## amorphous HfO2 with 6.7 OH groups/nm², N atom (bonded to 2 C and Zr, and to Hf of the surface) of intact adsorbed Zr(NMe2)4, coverage 0.84 per nm²
PBEsol ΔSCF on r²SCAN+rVV10 geometries results
remark: its lab check passed, but had no case like this; one small patch, and a learned potential made the glass; at best metastable, as a reacted form is lower; a bond of the surface opens
N 1s BE (vs. E_vac of the adsorbate-free surface, one-point calibration to experiment): 402.93 eV

## (0001)-oriented α-Al2O3 with its surface hydroxylated to 15.3 bridging OH per nm², N atom (in C4H12NSi; bonded to 2 C and Si; accepting an H bond from O) of the adsorbed product of the step O-H* + SiMe2(NMe2)2 → O-SiMe2(NMe2)* + HNMe2, coverage 0.73 per nm²
PBEsol ΔSCF on r²SCAN+rVV10 geometries results
remark: its lab check passed, but had no case like this; the product may have lower forms
N 1s BE (vs. E_vac of the adsorbate-free surface, one-point calibration to experiment): 403.10 eV

## Mo(110), with half a layer of O in threefold hollows (2×1), N atom (in H6NSi3; bonded to 3 Si) of reacted trisilylamine (split into H6NSi3 (on Mo and O) and 3 × H (on Mo)), coverage 0.89 per nm²
PBEsol ΔSCF on r²SCAN+rVV10 geometries results
remark: its lab check passed, but had no case like this; other products may be lower
N 1s XPS peak position on a Fermi-referenced binding-energy scale calibrated with one measured line: 397.78 eV

## clean (100) surface of TiN, surface N atom (bonded to 5 Ti, and to Ru of the adsorbate; 0.1 Å below the adsorbate-free surface's top heavy atom) beside the adsorbed product of the step RuO4 → RuO3* + O*, coverage 0.86 per nm²
RPBE ΔSCF on r²SCAN+rVV10 geometries results
remark: its lab check passed, but had no case like this; may be in another magnetic state; the product may have lower forms
N 1s XPS peak position on a Fermi-referenced binding-energy scale calibrated with one measured line: 397.15 eV
ΔBE(N 1s) vs. the substrate peak: -0.07 eV

## bare cubic TaN(100), distorted, surface N atom (bonded to 5 Ta, and to Al of the adsorbate; 0.5 Å below the adsorbate-free surface's top heavy atom) beside intact adsorbed AlMe3, coverage 0.65 per nm²
RPBE ΔSCF on r²SCAN+rVV10 geometries results
remark: its lab check passed, but had no case like this; the thin slab distorts; the surface is metastable, as it has a lower form; the slab is probably too thin, so it may be 0.4 eV off
N 1s XPS peak position on a Fermi-referenced binding-energy scale calibrated with one measured line: 397.75 eV
ΔBE(N 1s) vs. the substrate peak: -0.70 eV

## clean β-Si3N4(0001) slab, surface N atom (bonded to 2 Si, and to In of the adsorbate; 0.2 Å below the adsorbate-free surface's top heavy atom) beside intact adsorbed InMe3, coverage 0.67 per nm²
PBEsol ΔSCF on r²SCAN+rVV10 geometries results
remark: its lab check passed, but had no case like this; the surface is metastable, as it has a lower form; partly dissociated, with a bond stretched by over 18%; at best metastable, as a reacted form is lower
N 1s BE (vs. E_vac of the adsorbate-free surface, one-point calibration to experiment): 402.97 eV
ΔBE(N 1s) vs. the substrate peak: 0.16 eV

## Ru(0001)-(2×2) with 0.25 ML of O in hcp sites, N atom (bonded to 2 C and Ti; one of 2 alike) of intact adsorbed Ti(NMe2)4, coverage 0.99 per nm²
r²SCAN ΔSCF on r²SCAN+rVV10 geometries results
remark: its lab check passed, but had no case like this
N 1s XPS peak position on a Fermi-referenced binding-energy scale calibrated with one measured line: 398.12 eV

## amorphous SiO2 with 4.1 OH per nm², N atom (in C6H16HfN2; bonded to 2 C and Hf; one of 2 alike) of the adsorbed product of the step O-H* + O-Hf(NEtMe)3* → (O)2Hf(NEtMe)2* + HNEtMe (earlier: Hf(NEtMe)4 binds at O-H and loses NEtMe as HNEtMe), coverage 0.69 per nm²
r²SCAN ΔSCF on r²SCAN+rVV10 geometries results
remark: its lab check passed, but had no case like this; one small patch, and a learned potential made the glass; the surface is metastable, as it has a lower form; the product may have lower forms
N 1s BE (vs. E_vac of the adsorbate-free surface, one-point calibration to experiment): 403.24 eV